First-principles data

compound, symmetry, case, method, remark, result
"loss of one H atom from adsorbed N2H4 to the Rh(111) surface, leaving NH2NH* and H*, at a CO precoverage of 9.9 per nm²", -, 1.01 nm² cell, harmonic transition-state theory on RPBE//rev-vdW-DF2, any barrier to entering the layer is left out, "common logarithm of the reaction probability per surface collision from the gas phase at 300 °C, layer blocking not included -12.6"
titanium nitride (TiN), No. 225, "ordered S-for-N substitution (1 per 8 N sites), neutral Ti8N7S cell of symmetry Fm-3m, in tension along [100], other stresses relaxed", DFT (PBEsol), -, true stress σ at a tensile strain of 1% 5.16 GPa; true stress σ at a tensile strain of 2.5% 11.9 GPa; true stress σ at a tensile strain of 5% 20.7 GPa; true stress σ at a tensile strain of 7.5% 26.8 GPa; true stress σ at a tensile strain of 10% 29.7 GPa; true stress σ at a tensile strain of 12.5% 30.6 GPa
"cubic rocksalt (B1) ZnO with sodium and yttrium substituting 4.17% and 4.17% of the cations, respectively", -, "stress-free, one quasi-random Zn44Na2Y2O48 cell", r2SCAN+rVV10, -, effective coordination number around O 5.9; mean interatomic distance from O to its bonded neighbors 2.139 Å
O2 adsorbed on an amorphous Si3N4 surface carrying 4.3 F and 4.3 NH per nm², -, "coverage 0.86 per nm², intact", rev-vdW-DF2//r2SCAN+rVV10, "not checked against measurements; one small patch, and a learned potential made the glass; the surface is metastable, as it has a lower form; at best metastable, as a reacted form is lower in r2SCAN+rVV10", "E_slab+ads − E_slab − E_ads,free -0.17 eV"
reaction SiH2I2* → SiHI2* + H* on Si-terminated C54-TiSi2(111) precovered with 3.9 (Cp) per nm², -, 1.82 nm² cell, harmonic transition-state theory on r2SCAN+rVV10//rev-vdW-DF2, "the same calculation in rev-vdW-DF2 missed its lab check on clean surfaces' barriers; the layer has a lower arrangement that the search missed; the layer rearranges into a higher form than its reference, and a lower one may exist; any barrier to entering the layer is left out; only an estimate, as no saddle converged", "common logarithm of the reaction probability per surface collision from the gas phase at 300 °C, layer blocking not included -10.4"
BSG oxide with a 4:15 B-to-Si atomic ratio (simulation cell Si30B8O72), -, "one HF molecule, at one cell's bottleneck, in a ring of 6 Si, 1 B and 7 O atoms, centred 2.13 Å from the nearest atom of the undisturbed glass, closest contact H to O 1.59 Å", PBE0-D3(BJ) on r2SCAN+rVV10 geometries, "not checked against measurements; the glass is a bond-switching model; one of the path's saddles is unconfirmed, so the barrier may be too low", "activation energy for permeation, from the gas phase to the top of the easiest path through the glass 0.12 eV; activation energy for diffusion, from the most stable site to the top of the easiest path through the glass 0.58 eV"
bare monoclinic HfO2(-111), -, "F atom (bonded to Hf of the surface) of reacted SF4 (split into F3S (on Hf and O) and F (on Hf)), coverage 0.76 per nm²", PBEsol ΔSCF on r2SCAN+rVV10 geometries, not checked against measurements; other products may be lower, "F 1s core-electron binding-energy shift relative to molecular SF4 in the gas phase, F bound to S, mean over 4 atoms -4.52 eV"
magnesium oxide (MgO), -, "pair made of a Mg vacancy defect and Sc substituting for Mg, charge +1, spin 1, about C2v symmetry, nucleus: O with 5 Mg at 2.12 to 2.23 Å, with the most spin, mean of 2 alike", HSE06 hybrid DFT, "HSE06, which gave the structure, may spread the hole too far", isotropic ¹⁷O hyperfine constant A_iso -22.9 MHz; electron–nuclear dipolar coupling constant T for ¹⁷O (A∥ = A_iso + 2T) -56.2 MHz; ¹⁷O quadrupole coupling constant -14.1 MHz; η_Q 0.02; spin-up minus spin-down electron count in the atom's Voronoi cell 0.760 electrons; l = 0 projected spin population in the atom's PAW sphere 0.011 electrons
a-InGaZnO4 with OH coverage of 6.9 nm⁻², -, "N atom (in C4H12N2Zr; bonded to 2 C and Zr) of the adsorbed product of the step O-H* + O-Zr(NMe2)3* → (O)2Zr(NMe2)2* + HNMe2 (earlier: Zr(NMe2)4 binds at O-H and loses NMe2 as HNMe2), coverage 0.86 per nm²", HSE06 ΔSCF on r2SCAN+rVV10 geometries, "its lab check passed, but had no case like this; one small patch, and a learned potential made the glass; the surface is metastable, as it has a lower form; the product may have lower forms", "N 1s BE (vs. E_vac of the adsorbate-free surface, one-point calibration to experiment) 402.30 eV"
divanadium nitride (V2N), No. 162, "interstitial C atom, another low site, C takes a site of N and pushes that atom out, C next to 6 V, host N displaced off the lattice sites, 0.01 Å from the nearest ideal N site", r2SCAN meta-GGA, -, "C vibrational energy ħω (lowest of three modes, frozen host lattice) 81 meV; C vibrational energy ħω (middle of three modes, frozen host lattice) 84 meV; highest vibrational mode energy ħω of C (host atoms fixed) 87 meV"
"aqueous conversion of [Ta(HPO4)(H2PO4)(OH)3]⁻ (distorted octahedral, singlet, ligand bound by 3 phosphoryl O, protonated at phosphoryl O ×3) to [Ta(H2PO4)2(OH)4]⁻ (octahedral, singlet, ligand bound by 2 phosphoryl O, protonated at phosphoryl O ×4)", -, "balanced by liquid water; ligand, in any protonation state: phosphate", LC-ωPBE-D3(BJ)/SMD//B3LYP-D4 with no outer waters, not checked against measurements, ΔG⦵ at 25 °C 18.1 kJ/mol
Cl on O's site in amorphous In-Zn oxide (In:Zn = 2:1), -, "at an O site originally bonded to In at 2.05 Å, In at 2.10 Å, In at 2.20 Å, In at 2.34 Å", r2SCAN meta-GGA, a learned potential made the glass; not checked against measurements; one site in one model, "Fermi level, counted upwards from the conduction band minimum, at which the ion takes two electrons and parts into a neutral O vacancy and a distant ion (charge +1) 0.85 eV"